isolated Cr⁰–Ru⁰ atom pair, energies in the center-of-mass system, collision at zero impact parameter, lowest state found by scalar-relativistic PBE0 (remark: not checked against measurements) -> minimum internuclear distance at a collision energy of 1 eV 1.600 Å, minimum internuclear distance at a collision energy of 3 eV 1.517 Å, minimum internuclear distance at a collision energy of 10 eV 1.379 Å, minimum internuclear distance at a collision energy of 30 eV 1.215 Å, minimum internuclear distance at a collision energy of 100 eV 0.998 Å, minimum internuclear distance at a collision energy of 300 eV 0.797 Å
monoclinic InGaZnO₄ (P2/m, monoclinic), Li–F complex (Li_{Zn}–F_{O}), Ga and Zn ordered in rows, charge +2, spin 1, on the O site with 3 In and 1 Zn at a mean 2.12 Å, about C1 symmetry, nucleus: O with 2 Ga at 1.86 to 2.11 Å and 2 Zn at 2.04 to 2.05 Å, 2.65 Å from the atom with the most spin by r2SCAN on HSE06 geometries (remark: in a test radical the isotropic part was over 25% off the all-electron value) -> ¹⁷O A_iso -3.04 MHz, electron–nuclear dipolar coupling constant T for ¹⁷O (A∥ = A_iso + 2T) -6.00 MHz
clean (110) facet of rutile-structured TiO₂, etch step CH3F(g) → CH3 (on 1 O) + F (on 1 Ti) (CH3F breaking its C-F bond), 1.15 nm^2 surface supercell by transition-state theory on HSE06-D3(BJ)//r2SCAN+rVV10 (remark: not checked against measurements; sensitive to the slab's thickness) -> log10 of the rate per empty site in s⁻¹ for gas-phase reactant at 1 Torr crossing the barrier at 25 °C -21.2, log10 of the rate per empty site in s⁻¹ for gas-phase reactant at 1 Torr crossing the barrier at 250 °C -11.5, log10 of the rate per empty site in s⁻¹ for gas-phase reactant at 1 Torr crossing the barrier at 600 °C -6.0, log10 of the first-order rate constant in s⁻¹ for reaction of the adsorbed reactant at 25 °C -21.1, log10 of the first-order rate constant in s⁻¹ for reaction of the adsorbed reactant at 250 °C -7.0, log10 of the first-order rate constant in s⁻¹ for reaction of the adsorbed reactant at 600 °C 0.6
gas-phase dissociative electron attachment e⁻ + BMe2F → BMe2⁻ + F by r2SCAN-D4//ωB97X-D3(BJ) (remark: not checked against measurements) -> reaction threshold energy from thermochemistry at 0 K 7.28 eV
cleavage of adsorbed cyclo[CH(SiCl₃)CHCHCHCH] into adsorbed cyclopentadienyl and adsorbed SiCl₃ on the Si-terminated CoSi₂(111) surface by optB88-vdW//rev-vdW-DF2 (remark: the same calculation in rev-vdW-DF2 missed its lab check) -> barrier height from the adsorbed reactant to the transition state 1.32 eV, energy of the activated complex relative to the reactant in the gas phase 0.47 eV
Ru(0001)-p(2×2)-O (θ = 1/4, hcp sites), C atom (bonded to H, 2 C and Mg, and to Ru of the surface) of intact adsorbed MgCp2, adsorbed at a surface density of 0.99 × 10¹⁴ per cm² by PBEsol ΔSCF on r2SCAN+rVV10 geometries (remark: its lab check passed, but had no case like this; partly dissociated, with a bond stretched by over 18%) -> EB(C 1s) (EF = 0, calibrated to one experimental line) 283.98 eV
an adlayer of SiF on Mo(321), 1.11 nm² cell by RPBE//rev-vdW-DF2 -> adlayer formation energy per adsorbate at 11.7 nm⁻², from HF(g), SiH₄(g) and H₂(g) -1.85 eV
[Ru(NH₃)(OH)(H₂O)₄]²⁺(aq), spin-1/2 octahedral complex by ωB97M-V/SMD//B3LYP-D4 with 12 explicit outer waters -> total charge on the outer waters from IAO population analysis 0.51 e
amorphous hydrogenated silicon carbonitride (a-SiCN:H) containing 21 at.% hydrogen (Si₄₆N₃₂C₂₆H₂₈ model), one NO molecule, at the transition state in the bottleneck of one simulation cell, centered 1.83 Å from the nearest atom of the unperturbed glass, shortest contact O···H 1.93 Å by r2SCAN+rVV10 (remark: the glass is a bond-switching model; the search can miss sites where the gas takes an electron or reacts; for the intact gas, which may also react with the glass; the gas reacts beyond the saddle) -> overall charge on the molecule by Bader partitioning -0.26 e, integrated spin density on the molecule divided by the free-molecule value 0.95, intramolecular bond distance 1.184 Å, greatest distance moved by any atom of the glass 0.39 Å, strain energy stored in the glass 0.47 eV
dissociative attachment process e + NbCl₅(AsH₃) → Cl + NbCl₄(AsH₃)⁻ in the gas phase by PBE0-D3(BJ)//ωB97X-D3(BJ) (remark: not checked against measurements) -> reaction threshold energy from thermochemistry at 0 K 0.41 eV
polar orthorhombic (Pca21) Hf₀.₅Zr₀.₅O₂ with Al on 12.5% of the cation sites and Nb on 12.5% of the cation sites, cell and ions relaxed to zero stress, single Hf₁₂Zr₁₂Al₄Nb₄O₆₄ SQS cell, single-domain state, 1 along the long axis, 3 along P measured from the fluorite phase by LDA (remark: not checked against measurements) -> stiffness matrix element C11 315 GPa, stiffness matrix element C22 367 GPa, stiffness matrix element C33 366 GPa, stiffness matrix element C23 123 GPa, stiffness matrix element C13 84 GPa, stiffness matrix element C12 118 GPa
overlayer of C₂H₄ on Si-terminated MnP-type RhSi(011) (axes b < a < c), cell cross-section 1.58 nm^2 by RPBE//rev-vdW-DF2 (remark: not checked against measurements; a forced packing, past saturation) -> integral adsorption energy per adsorbate at 6.3 nm⁻² (negative if bound) 0.22 eV, integral adsorption energy per adsorbate at 7.6 nm⁻² (negative if bound) 1.25 eV
dissociative electron ionisation of an isolated Rh(O)H₂ molecule into Rh(O)H⁺, atomic hydrogen and 2 outgoing electrons by B2GP-PLYP-D3(BJ)//ωB97X-D3(BJ) (remark: not checked against measurements) -> reaction threshold energy from thermochemistry at 0 K 11.59 eV
monoclinic ZrO₂ (P2₁/c, monoclinic), H at an interstitial site (Hᵢ), charge 0, spin 1/2, about C1 symmetry, nucleus: Zr with 7 O at 2.05 to 2.29 Å, 3.32 Å from the atom with the most spin by r2SCAN on HSE06 geometries (remark: hardly checked against measurements for such a metal; this charge is never the stable one; the orbital term is left out, and may be large; the isotropic part lacks core polarization; in a test radical the isotropic part was over 25% off the all-electron value) -> ⁹¹Zr dipolar hyperfine term T (A∥ = a_iso + 2T) -1.51 MHz
rock-salt MgO, Ni at an interstitial site (Niᵢ), in the lowest-lying minimum on its diffusion path by r²SCAN (remark: not checked against measurements) -> minimum principal component of the elastic dipole tensor for q = 0 (positive = expansive) 14.3 eV, second-largest principal component of the elastic dipole tensor for charge state 0 (positive if the defect expands the lattice) 22.5 eV, P1 in the 0 charge state (elastic dipole principal values ordered P1 ≥ P2 ≥ P3, positive for dilatation of the crystal) 36.3 eV
isolated Mo⁰–Os⁰ atom pair, energies in the center-of-mass system, collision at zero impact parameter, lowest state found by scalar-relativistic ωB97M-V (remark: not checked against measurements) -> minimum internuclear distance at a collision energy of 300 eV 0.945 Å, minimum internuclear distance at a collision energy of 1000 eV 0.718 Å, minimum internuclear distance at a collision energy of 3000 eV 0.528 Å
tetragonal P42/nmc ZrO₂ with Bi substituting 6.25% of the cation sites and charge-compensating vacancies on 1.56% of the O sites, fully relaxed, single Zr₃₀Bi₂O₆₃ SQS by LDA (remark: not checked against measurements) -> shortest edge length of the pseudo-cubic unit cell 5.056 Å, middle pseudocubic lattice parameter 5.059 Å, longest cell edge in the pseudocubic setting 5.132 Å
amorphous SiO₂ with 4.1 Si-CH₃ groups/nm², C atom (in CH3; bonded to 3 H, and to Si of the surface) of reacted GaMe3 (split into C2H6Ga (on O) and CH3 (on Si)), adsorbed at a surface density of 0.69 × 10¹⁴ per cm² by HSE06 ΔSCF on r2SCAN+rVV10 geometries (remark: its lab check passed, but had no case like this; one small patch, and a learned potential made the glass; other products may be lower) -> C 1s binding energy (referenced to the vacuum level of the adsorbate-free surface, calibrated to one measured line) 289.32 eV
Ti_5 adsorbed on O-for-N substituted TiN(111) (the next N layer fully replaced by O) by r2SCAN+rVV10 (remark: an idealized termination; this method missed its lab check; reactions weren't searched for, so a lower one may exist) -> ΔE (surface-bond-breaking vs lowest-energy intact configuration) -1.26 eV
As substituting for Si at the Σ5 (310)[001] symmetric tilt grain boundary in diamond-cubic Si, most stable site, charge +1, one solute atom per 0.94 nm² by r²SCAN (remark: no finite-size charge correction) -> r_min(As–Si) measured from the solute 2.39 Å, Voronoi volume VV of solute As 21.7 Å³
gaseous Fe(CO), name: carbonyliron by ωB97X-D3(BJ) (remark: a ground state's spin is unsure; the neutral has a lower form) -> harmonic vibrational frequency of mode 1 of 4 (ascending order) 214 cm⁻¹, harmonic vibrational frequency of mode 2 of 4 (ascending order) 216 cm⁻¹, harmonic vibrational frequency of mode 3 of 4 (ascending order) 394 cm⁻¹, harmonic vibrational frequency of mode 4 of 4 (ascending order) 2100 cm⁻¹
V_N near the interface of SiO₂ and Si₃N₄, with SiO₂ on top, 6.2 Å inside amorphous Si₃N₄ from interface 2, site with 3 bonds to Si, EF set at EV of amorphous Si₃N₄, exchange with N₂ molecules by HSE06 (remark: one site in one model; includes a wider rearrangement of the stack; not converged with the cell's size; not checked against measurements) -> E_form(q = +3) 0.98 eV
P21/c HfO₂ with 6.25% of the cations replaced by In, charge-balanced by O vacancies at 1.56% site concentration, fully relaxed, single Hf₃₀In₂O₆₃ SQS by r2SCAN+rVV10 -> mean Z* of In 3.51 e, mean Z* of Hf 5.11 e, mean Z* of O -2.54 e
interstitial Na in amorphous Ti₄₂Si₈N₅₀, atom relaxed after insertion at the largest voids, unweighted mean over sites by r²SCAN (remark: this method missed its lab check; a learned potential made the glass; other atoms move most in some hops; single hops understate the barrier to diffusion) -> activation energy of the lowest-barrier elementary jump 1.81 eV, solution energy at the saddle point of the lowest-barrier hop, relative to bulk Na 1.53 eV
the gas-phase dissociative electron attachment e⁻ + InMe2(GeH3) → InMe(GeH3) + CH3⁻ by PBE0-D3(BJ)//ωB97X-D3(BJ) (remark: not checked against measurements) -> reaction threshold energy from thermochemistry at 0 K 2.63 eV
amorphous oxide with a metal composition of In:Ga:Zn = 1:1:2, O atom (bonded to 2 In, 1 Ga and 1 Zn at 1.84 to 2.35 Å), pristine, quenched model 3 by r2SCAN with semicore states (remark: such values missed their lab check; a learned potential made the glass) -> ¹⁷O QCC (C_Q) -2.77 MHz
dissociation of adsorbed SiHCl into adsorbed SiCl and H on Ir(111) by harmonic transition-state theory on rev-vdW-DF2 (remark: this method missed its lab check on barriers; the saddle is mainly another motion than the bond's breaking) -> log10 k_fwd (s⁻¹) at 200 °C 10.8, log10 k_fwd (s⁻¹) at 300 °C 11.1, log10 k_fwd (s⁻¹) at 400 °C 11.4, 300 °C reverse rate constant per site at unit coverages, log10(k/s⁻¹) 4.2
hexagonal La2O3 (P-3m1), Ga migration by the interstitial mechanism, path: the lowest for long-range travel within one plane, charge +1 by DD-r2SCAN (remark: a rival form or path lies close; not checked against measurements) -> lowest principal value of the elastic dipole difference, saddle point minus orientation-averaged ground state (positive = expansive) 2.5 eV, middle principal value of the elastic dipole difference between the transition state and the orientational average of the ground state, positive for expansion 12.1 eV, maximum eigenvalue of the elastic dipole difference P_saddle − ⟨Pgs⟩, with ⟨ ⟩ the average over orientations (positive = expansive) 20.9 eV
La-substituted wurtzite AlN (8.33% cation-site substitution), (0001) epitaxial film, 0% biaxial strain, alloy modeled by one Al₄₄La₄N₄₈ SQS by r2SCAN+rVV10 -> effective coordination number of Al 4.0, mean bond length of aluminum atoms 1.904 Å, effective coordination number of La 4.1, mean bond length of lanthanum atoms 2.314 Å, effective coordination number of N 3.7, mean bond length of nitrogen atoms 1.908 Å
gas-phase dissociative electron attachment e⁻ + SiCpF2 → SiCpF⁻ (rearranged) + F by PBE0-D3(BJ)//ωB97X-D3(BJ) (remark: not checked against measurements) -> reaction threshold energy from thermochemistry at 0 K 4.08 eV
Hf₀.₅Zr₀.₅O₂:Cd (Pca2₁, 3.12% cation-site substitution, 1.56% of O sites vacant for charge balance), no applied stress, one quasirandom Zr₁₆Hf₁₅CdO₆₃ supercell, single-domain homogeneous reversal, Pbcm-mediated, O crossing from one side of the cation planes to the other by r2SCAN+rVV10 -> transition-state volume per cation 32.87 Å³, theoretical Eg (at the transition state) 3.23 eV
the gas-phase reaction AuMe3(PMe3) → AuMe2(PMe3) + Me by a collision-limit estimate on r2SCAN-D4//PBE0-D3(BJ) (remark: not checked against measurements) -> log10 k∞ (s⁻¹), upper bound, 200 °C -5.1, log10 k∞ (s⁻¹), upper bound, 300 °C -0.9, log10 k∞ (s⁻¹), upper bound, 400 °C 2.1